Q: What does rev-vdW-DF2 give for the dissociation of SiHN(CH₃)₂* into SiN(CH₃)₂* and H* on the Si-terminated TiSi(210) surface (lattice parameters b < c < a) (remark: not checked against measurements)?
A: The reaction energy relative to isolated adsorbed species, without coadsorbate interactions is 0.14 eV.

Q: What does transition-state theory on ωB97M-V//r2SCAN+rVV10 give for the reaction MoO2Cl2 → MoO2Cl* + Cl* at a full inhibitor layer of butanethiol (bound by BuSH + OH* → C4H9S* + H2O; 3.3 per nm²), less one molecule per cell, on a-HfO₂ slab with 6.7 surface OH per nm² (1.19 nm² cell, gas at 10 Pa) (remark: not checked against measurements; from a constrained structure, not a true saddle; in the adsorbed product the ligand only bridges to the surface; one patch of a glass that a learned potential made; the product can fall back, so it assumes a further step that takes 1 s; with estimated vibrations)?
A: The log10(r_net / s⁻¹) per site at 250 °C, competing reactions neglected is -1.4, the log10(r_net / s⁻¹) per site at 400 °C, competing reactions neglected is -4.2 and the log10(r_net / s⁻¹) per site at 550 °C, competing reactions neglected is -5.9.

Q: What does PBE0-D3(BJ)//ωB97X-D3(BJ) give for gaseous SiMe3(NEtMe) (name: (ethylmethylamino)trimethylsilane) (remark: not checked against measurements)?
A: The vertical ionization energy is 7.68 eV and the IE_ad is 7.26 eV.

Q: What does r2SCAN-D4/SMD//B3LYP-D4 give for the aqueous cleavage of the Sn-O bond of Sn(OH)3-OZn(OH)(H2O)2 (a cluster model of an oxide of In, Ga, Zn or Sn, such as IGZO or ITO) by HF2⁻ (3 further explicit waters, etchant at 1 mol/L, a path on which the metal first binds the new group) (remark: this method missed its lab check; includes the metal's uptake of water; the metal may hold too few waters; forms with a further bridge, which can be much lower, were left out)?
A: The ΔG of the reactant complex vs. separated reactants (25 °C) is -89.8 kJ/mol, the Gibbs free energy of the first transition state (Sn-F bond formation) relative to the separated reactants at 25 °C is -78.3 kJ/mol, the ΔG of the first intermediate (bond unbroken, new non-aqua ligand on the metal) vs. separated reactants at 25 °C is -129.9 kJ/mol, the G_rel of intermediate 2 after coordination of a new non-water ligand to the metal and before bond cleavage (25 °C, reference: separated reactants) is -92.4 kJ/mol, the free energy at 25 °C of the third activated complex (cleavage of the Sn-O bond) with the separated reactants taken as zero is -81.5 kJ/mol and the Gibbs free energy of the product complex relative to the separated reactants at 25 °C is -129.3 kJ/mol.

Q: What does r2SCAN ΔSCF on r2SCAN+rVV10 geometries give for an Al atom (in C3H9AlN; bonded to N, and to O and 2 Ru of the surface) of reacted AlH3(NMe3) (split into C3H11AlN (on O and Ru) and H (on Ru)) on (2×2)-O_hcp/Ru(0001) at θ_O = 0.25 (coverage 0.99 per nm²) (remark: not checked against measurements; other products may be lower)?
A: The core-level Al 2p3/2 binding-energy shift (relative to Al bonded to 3 H and N in gaseous AlH3(NMe3), after adding the adsorbate-free surface's work function) is -0.32 eV, the initial-state part of the Al 2p3/2 shift (relative to Al bonded to 3 H and N in gaseous AlH3(NMe3), after adding the adsorbate-free surface's work function) is 2.38 eV and the final-state (screening) part of the Al 2p3/2 shift (relative to Al bonded to 3 H and N in gaseous AlH3(NMe3), after adding the adsorbate-free surface's work function) is -2.70 eV.

Q: What does ωB97M-V//ωB97X-D3(BJ) give for the gas-phase dissociation nPrOH → CH3CH2CHOH + H (parent molecule: 1-propanol) (remark: not checked against measurements)?
A: The bond dissociation energy (BDE) at 0 K is 4.00 eV.

Task: estimate the r2SCAN on r2SCAN+rVV10 geometries result for an O atom (in Cl3MoO; bonded to Mo) of the adsorbed product of the step O-H* + MoOCl4 → O-MoOCl3* + HCl on α-cristobalite SiO2(101) with 4.9 single silanols per nm² (coverage 0.61 per nm²) (remark: the product may have lower forms; less sure, as electrons probably drifted into a level that the hole pulls down).
Answer: q_Bader(O) with the core hole (hole charge included) -0.45 e and extra electrons in the adsorbate's Bader volumes with the core hole relative to the ground state (overestimate of charge transfer) 0.26

Task: estimate the rev-vdW-DF2 result for the reaction Ir(EtCp)(cod)* + O* → Ir(cyclo[CCH2CH2CHCHCH2CH2CH])(EtCp)* + OH* on Ir(111) (cod: 1,5-cyclooctadiene) (remark: this method puts whole depositions too far uphill).
Answer: reaction energy relative to isolated adsorbed species, without coadsorbate interactions -2.34 eV

Task: estimate the PBE0-D3(BJ) result for the gas-phase reaction Ti(NMe2)4 + H2 → TiH(NMe2)3 + HNMe2 (remark: not checked against measurements).
Answer: Δ‡H (one step, 298 K, from separated reactants) 101.9 kJ/mol and ΔS_act at 298 K, 1 bar (one step, reactants at infinite separation) -140 J/(mol K)

Q: What does r2SCAN with HSE06 band edges + a polaron self-interaction correction give for Ga at the Hf position (Ga_Hf) in zircon-type hafnium silicate (remark: a charge may not be stable; this method missed its lab check on levels)?
A: The ZPL of the conduction-band-to-defect transition (initial charge state 0) is 6.01 eV, the reorganization energy for electron capture by the q = 0 defect is 1.30 eV, the mean phonon energy Eph for capture of an electron by the 0 charge state is 71 meV, the S (Huang–Rhys, lower bound) for e⁻ capture at q = 0 is 18.2, the classical barrier for electron capture by multiphonon emission at a center of charge 0 is 4.29 eV and the full width at half maximum of the emission band at room temperature for electron capture at charge 0 is 0.76 eV.

Q: What does DD-PBE0 give for the O-site N dopant in amorphous InGaZnO (In/Ga/Zn = 1/1/4) (mean over sites) (remark: a learned potential made the glass; not checked against measurements, and a related check on crystals missed)?
A: The (+/-) charge transition level below the CBM is 1.19 eV and the (+/-) charge transition level above the VBM is 2.08 eV.

Q: What does r2SCAN+rVV10 give for Al₀.₇₅Sc₀.₂₅N (wurtzite), Y content 16.7% of cation sites (stress-free, one quasi-random Al28Sc12Y8N48 cell, single domain)?
A: The frozen-ion piezoelectric stress coefficient e33 is -0.50 C m⁻², the internal-strain part of the piezoelectric stress constant e33 is 3.04 C m⁻² and the clamped-ion elastic constant C33 is 339 GPa.

Q: What does ωB97X-D3(BJ) give for the insertion reaction Al(CH₃)₂Cl + SiH₂ → Al(SiH₂Cl)(CH₃)₂ in the gas phase?
A: The entropy of the singlet transition state for step 2 of 2 relative to the separated reactants at 298 K and 1 bar is -164.1 J/(mol K) and the ΔZPE‡ relative to separated reactants (singlet path, step 2 of 2) is 14.6 kJ/mol.

Q: What does B3LYP-D4/C-PCM give for the second transition state in the aqueous oxidation of the Si-Si bond of SiH2(OH)-Si(SiH3)(GeH3)2 (a cluster model of SiGe) by HO2⁻ (3 further explicit waters, etchant at 1 mol/L, multistep oxidation; at this point: Si-O forms, Si-Si breaks, O-O breaks and H transfer)?
A: The Si(central)–Si(leaving) bond length is 2.500 angstrom and the imaginary frequency (absolute value) is 443 cm-1.

Q: What does r2SCAN give for N at the Σ7 symmetric tilt GB with (321) boundary plane and [1̄11] rotation axis in fcc Rh (most stable site, one solute atom per 0.81 nm²)?
A: The shortest N-Rh distance from the solute is 1.93 angstrom, the Bader partial charge of the N impurity atom is -0.85 e and the V_Vor(N solute) is 9.6 Å3.

Task: estimate the r2SCAN molecular dynamics result for one impact of a neutral 15 eV He atom on W(100) without adsorbates (incident along the normal, on a line that passes 1.16 Å from W at the top and 1.63 Å from W at the top, slab at 0 K, depths below the host's highest atom, negative above it) (remark: one trajectory, not a mean).
Answer: Ek(slab) after 18.7 fs 0.92 eV, Ek(slab) after 23.7 fs 1.72 eV, Ek(slab) after 26.7 fs 2.54 eV, Ek(slab) after 30.2 fs 3.62 eV, Ek(slab) after 43 fs 4.31 eV and Ek(slab) after 52.6 fs 3.67 eV

Task: estimate the HSE06-D3(BJ)//r2SCAN+rVV10 result for the etch step *NH + HF(g) → F (on 1 Si) + *NH-H (HF splitting its H-F bond; once the site has reacted with 1 HF) on unpassivated β-Si₃N₄ (0001) surface (1.50 nm² cell) (remark: the surface is metastable, as it has a lower form).
Answer: calculated E_gap (thin slab, incl. surface states, before reaction) 3.70 eV, slab HOMO energy vs. vacuum before the reaction step -6.75 eV, E_LUMO (slab, before reaction, vs. vacuum) -3.05 eV and calculated thin-slab band gap including surface states with the products adsorbed 3.46 eV

Task: estimate the RPBE//rev-vdW-DF2 result for HCHO adsorbed on Si-terminated t-MoSi₂(112) (remark: the same calculation in rev-vdW-DF2 missed its lab check).
Answer: adsorption energy (negative values indicate binding) -1.19 eV and reaction energy to form it from the gases CH₄, H₂O and H₂ 1.18 eV

Task: estimate the ωB97X-D3(BJ) result for gaseous ZrCl2(NMe2)2⁻ (doublet, anion of: dichlorobis(dimethylamido)zirconium).
Answer: Hirshfeld atomic charge of Zr 0.40 e, Hirshfeld (stockholder) charge of each Cl atom -0.39 e, q_Hirshfeld per NMe2 ligand -0.31 e, Hirshfeld spin density on Zr 0.80, Hirshfeld spin density on each chlorine atom 0.04 and Hirshfeld spin on each dimethylamide ligand 0.07

Q: What does r2SCAN give for an O atom (bonded to 1 In, 1 Ga and 1 Zn; 2.46 Å from the defect) at an O vacancy holding two H (charge +2; as one H on metal and a hydroxyl; the missing O was bonded to 1 In, 1 Ga and 1 Zn; nearest metals In at 2.0 Å, Ga at 2.0 Å, Zn at 2.5 Å, Zn at 2.9 Å and Ga at 2.9 Å) in amorphous InGaZnO4 (cooled at 3 K/ps) (remark: not checked against measurements; a learned potential made the glass; without the cell's charged background, about 0.2 eV higher per unit of positive charge; with the core hole its sign may differ)?
A: The O 1s XPS binding energy shift (initial-state approximation) referenced to the mean of all O sites in the defect-free film is 0.00 eV and the initial-state O 1s core-level shift (CLS) from the same atom's binding energy in the pristine structure is 0.04 eV.

Q: What does optB88-vdW//r2SCAN+rVV10 give for the reaction Ge-H* + SiH3Cl → Ge-SiH2Cl* + H2 on Ge(100)-(2×1) with two H per dimer, one on each dimer atom (1.28 nm² cell) (remark: not checked against measurements)?
A: The ΔEr for forming the adsorbed products from the non-interacting reactants is -0.53 eV, the net reaction energy with reactants and products at infinite separation is -0.47 eV and the desorption energy of the gaseous by-product is 0.06 eV.

Task: estimate the r2SCAN result for Th segregant at the N-terminated Ir(111)/WC-type TaN(0001) coincidence interface (substituting on the most open Ir site, one solute atom per 1.02 nm², matched at 16:13 surface cells, rotated by 13.9°, TaN strained by 2.7% and 2.7%) (remark: not checked against measurements; an idealized interface, with no sites tried inside the TaN).
Answer: segregation energy from substitutional solution in bulk iridium (negative when the solute is bound) -4.62 eV

Task: estimate the r2SCAN result for c-Ge (Fd-3m) at a substitutional B doping level of 2.0×10²⁰ cm⁻³ (atomic fraction 0.463%) (periodic array of neutral dopants, at the undoped r2SCAN lattice, no spin-orbit coupling, conduction band edge taken at L) (remark: the same calculation in HSE06 missed its lab check).
Answer: Moss–Burstein shift from rigid-band doping of the pure host to the same hole concentration 0.346 eV, rigid-band optical mass of the undoped host at the same hole density 0.260 m_e and unscreened plasmon energy of the undoped host at matched hole density in the rigid-band approximation (RBA) 1.04 eV

Task: estimate the PBEsol result for antipolar orthorhombic Pbca ZrO₂ with a lithium cation fraction of 6.25% and a compensating oxygen-vacancy concentration of 4.69% of O sites (stress-free, one quasi-random Zr30Li2O61 cell) (remark: not checked against measurements).
Answer: smallest pseudocubic lattice constant 5.010 angstrom, intermediate pseudocubic lattice parameter 5.111 angstrom and longest pseudocubic lattice parameter 5.229 angstrom

Q: What does r2SCAN give for an unsupported (0001) film with a thickness of 0.43 nm, made of tantalum nitride (TaN) in P6̄m2 (3 atomic layers, both faces Ta-terminated, 300 K, current along [1-100]) (remark: not checked against measurements; magnetic here, unlike the bulk, perhaps spuriously; functionals differ widely on its moments)?
A: The ballistic conductance per unit width is 6.76 G₀/nm, the area-specific ballistic conductance G_bal/A is 1.21 ×10¹⁵ S/m², the bulk-normalized ballistic conductance per area is 33.8, the bulk-normalized conductivity (CRTA, same τ as bulk) is 30.2 and the majority-spin ballistic conductance fraction G_maj/(G_maj + G_min) is 26 %.

Task: estimate the LAK + Boltzmann transport with a constant relaxation time result for ZrNi₂Al₅ in I4/mmm (r2SCAN structure) (remark: the same calculation in r2SCAN missed its lab check on Hall coefficients for a constant mean free path; so anisotropic that a polycrystal's value can lie far from the mean).
Answer: ordinary RH at 295 K (H ∥ a, low-field limit, negative if electron-like) 2.22 ×10⁻¹⁰ m³/C, RH (ordinary, B → 0, B ∥ c, T = 295 K, negative if electron-like) 0.169 ×10⁻¹⁰ m³/C and ordinary RH at 295 K (low-field limit, directional average, negative if electron-like) 1.53 ×10⁻¹⁰ m³/C

Task: estimate the PBEsol result for the band of the Si-O stretch of OH bonded to Si (mixed with the motion of the slab's own bonds; one mode per cell) on Si(111), with one OH on each top Si atom (1.2 nm² cell) (remark: an idealized termination).
Answer: average length of the stretching bonds 1.680 angstrom

Task: estimate the LDA result for tetragonal HfO₂:Zr (P42/nmc, Zr at 25% of cations) (stress-free, one quasi-random Hf24Zr8O64 cell) (remark: the same calculation in r2SCAN+rVV10 missed its lab check; functionals disagree widely).
Answer: orientationally averaged static dielectric constant, clamped cell 50.6, lowest principal static dielectric constant at constant strain 18.6, middle eigenvalue of the static dielectric tensor at fixed strain 65.5 and maximum principal static dielectric constant, strain-clamped 67.6

Q: What does r2SCAN-D4//ωB97X-D3(BJ) give for the gas-phase dissociative electron attachment e⁻ + n-C3F7 → CF3CF2CF + F⁻ (parent molecule: heptafluoropropyl radical) (remark: not checked against measurements)?
A: The 0 K thermochemical threshold energy is 1.87 eV.

Q: What does r2SCAN+rVV10 give for an unsupported 5-cation-layer (111) slab cleaved from ferroelectric o-ZrO₂ (Pca21) (polar axis c, with 1 × (NH2⁻ added on the positive face and H⁺ added on the negative face) per 46 Å² cell) (remark: not checked against measurements)?
A: The average Bader charge per cation in cation layer 1 from the P+ surface is 2.64 e, the average Bader charge per cation in cation layer 2 from the P+ surface is 2.68 e, the average Bader charge per cation in cation layer 3 from the P+ surface is 2.68 e, the average Bader charge per cation in cation layer 4 from the P+ surface is 2.69 e and the average Bader charge per cation in cation layer 5 from the P+ surface is 2.65 e.

Q: What does LC-ωPBE-D3(BJ)/SMD//B3LYP-D4 give for the aqueous cleavage of the Si-O bond of Si(OH)3-OAl(OH)3⁻ (a cluster model of a silicate of Al) by OH⁻ (3 further explicit waters, etchant at 1 mol/L, associative path) (remark: this method missed its lab check; continuum solvation is poor at so high a charge; includes the metal's uptake of water; the metal may hold too few waters; forms with a further bridge, which can be much lower, were left out)?
A: The ΔG of the reactant complex vs. separated reactants (25 °C) is 8.3 kJ/mol, the Gibbs free energy of the first transition state (Si-O bond formation) relative to the separated reactants at 25 °C is 65.3 kJ/mol, the ΔG of the first intermediate (adduct) vs. separated reactants at 25 °C is 52.0 kJ/mol, the free energy of intermediate 2 (an adduct) with respect to the isolated reactants at 25 °C is 80.5 kJ/mol and the Gibbs free energy of the product complex relative to the separated reactants at 25 °C is 24.8 kJ/mol.

Q: What does r2SCAN give for the vacancy-N pair (V_Si–N_C) in 4H-silicon carbide (4H polytype, charge -1, Cs symmetry, atom: the defect's N, with 3 Si as neighbours)?
A: The Einstein wavenumber ν̃_E in the stiffest direction with the remaining atoms held fixed is 766 cm-1, the Einstein wavenumber along the intermediate principal axis (all other atoms fixed) is 763 cm-1 and the ν̃_E (softest axis, all other atoms fixed) is 452 cm-1.